HISS predicts that Na$_{4}$AuI$_{2}$Cl (P2/m) has a calculated band-gap energy of 2.91 eV.
r2SCAN gives K$_{2}$OsO$_{2}$Br$_{2}$Cl$_{2}$ (Fmmm) (remark: doubtful) a directionally averaged hole effective mass (harmonic mean) of 2.002 m0.
PET-OMat-S+D3(BJ) (machine-learned potential) gives AgSi$_{2}$P$_{3}$ (Imm2) a polycrystalline shear modulus in the Voigt-Reuss-Hill approximation of 38.67 GPa, an E$_{Hill}$ of 101.7 GPa, a ν (Hill average) of 0.315, a longitudinal wave velocity of the polycrystalline aggregate of 6.183 km/s, a transverse elastic wave velocity in the polycrystal of 3.215 km/s and a θ$_{D}$ from elastic constants of 401.3 K.
HSE06 gives NiCrF$_{6}$ (R-3) a heat of formation of -2.56 eV/atom.